Computed values

monoclinic KZnPdCl6 in C2 by HSE06 → sizes of the largest moments within atomic spheres (Pd) 0.56 μB, sizes of the largest moments within atomic spheres (Cl) 0.13 μB
Sc4Ni2AlGe4 in C2/m by r2SCAN → absorption of a small sphere in water (400 to 700 nm) 14 μm²/μm³, absorption of a small sphere in water (700 to 1350 nm) 4.8 μm²/μm³
triclinic BiHgN in P-1 by r²SCAN+rVV10 → mean Bader basin volume (Bi) 35.7 Å³, mean Bader basin volume (Hg) 31.0 Å³, mean Bader basin volume (N) 18.2 Å³
trigonal TlVSbI6 in P312 by r²SCAN+U+rVV10 → energy above hull 48 meV/atom, density 5.17 g/cm³, formation energy with spin-orbit coupling -0.508 eV/atom
rhombohedral Y4GeS3 in R-3m by r2SCAN → energy of formation -1.98 eV per atom
tetragonal Hf2Ni in I4/mcm by r2SCAN → states at Fermi level with spin-orbit coupling 0.59 per eV per atom, cohesive energy with spin-orbit coupling 5.86 eV/atom
tetragonal Ce2AsTe3 in P-4m2 by r²SCAN+rVV10 → mean Bader basin volume (Ce) 21.0 Å³, mean Bader basin volume (As) 26.2 Å³, mean Bader basin volume (Te) 34.9 Å³
tetragonal LaY5Cu4 in P4/mmm by r2SCAN → nearest neighbours (Y–Cu) 2.96 Å, nearest neighbours (La–La) 3.48 Å
monoclinic Ba3Ga2Ge4 in C2/m by r2SCAN → volume 27.9 Å³ per atom
Nb2CoZn3 in P63/mmc by r2SCAN → nearest neighbours (Zn–Zn) 2.43 Å, nearest neighbours (Co–Zn) 2.50 Å, nearest neighbours (Nb–Co) 2.89 Å
CsKSn2O3 in R-3m by r²SCAN+rVV10 shifted to the HSE06 gap → theoretical onset above band gap 0.02 eV, onset of direct absorption at 10 per μm 3.15 eV, direct absorption at 589 nm 4.4 per μm, efficiency of an ideal solar cell 0.5 μm thick by direct absorption 27.1 %
Nb2NiB2 in Cmmm by r2SCAN → energy of formation -0.64 eV per atom